First-principles data

1. free-standing (001) slab of tetragonal (P42/nmc) Hf0.5Zr0.5O2 with 4 cation layers, indexed on a 3.6 × 3.6 × 5.2 Å cell, Hf and Zr in alternate planes, in-plane lattice relaxed, with areas as cut, bare: r2SCAN+rVV10 (remark: not checked against measurements; the film left that phase as it relaxed, and what it became depends on the search) average cation Bader charge in cation layer 1 from the surface (averaged over both surfaces) 2.61 e, average cation Bader charge in cation layer 2 from the surface (averaged over both surfaces) 2.65 e
2. free-standing (011) slab of polar orthorhombic (Pca21) HfO2 with 8 cation layers, polar axis along c, under -3% biaxial strain, 1 OH⁻ adsorbed on the positive surface and 1 H⁺ on the negative surface per 35 Å² cell: r2SCAN+rVV10 (remark: not checked against measurements; it may have no barrier to the lower form; only metastable) average cation Bader charge in cation layer 1 (counted from the positive polar surface) 2.60 e, average cation Bader charge in cation layer 2 (counted from the positive polar surface) 2.62 e, average cation Bader charge in cation layer 3 (counted from the positive polar surface) 2.65 e, average cation Bader charge in cation layer 4 (counted from the positive polar surface) 2.64 e, average cation Bader charge in cation layer 5 (counted from the positive polar surface) 2.65 e, average cation Bader charge in cation layer 6 (counted from the positive polar surface) 2.65 e
3. free-standing (111) slab of polar orthorhombic (Pca21) ZrO2 with 6 cation layers, 1×2 slab, polar c axis, OH⁻ and H⁺ adsorbed on the positive and negative faces respectively, 2 of each per 92 Å² cell: r2SCAN+rVV10 (remark: not checked against measurements) average cation Bader charge in cation layer 1 (counted from the positive polar surface) 2.66 e, average cation Bader charge in cation layer 2 (counted from the positive polar surface) 2.68 e, average cation Bader charge in cation layer 3 (counted from the positive polar surface) 2.68 e, average cation Bader charge in cation layer 4 (counted from the positive polar surface) 2.68 e, average cation Bader charge in cation layer 5 (counted from the positive polar surface) 2.68 e, average cation Bader charge in cation layer 6 (counted from the positive polar surface) 2.65 e